Simulation summary

crystal	case	functional	result
gaseous Te(NHtBu)2	-	PBE0-D3(BJ)	Te-N distance (centre to ligand) 2.007 Å; intrinsic atomic orbital charge on the central Te 0.59 e; Bader charge on the central Te 0.92 e
gaseous Te(NMe2)(OH)⁻	doublet, anion of: (dimethylamido)(hydroxo)tellurium	ωB97X-D3(BJ)	Te-N distance 2.166 Å; Te-O distance 2.185 Å; N-Te-O angle 158 degrees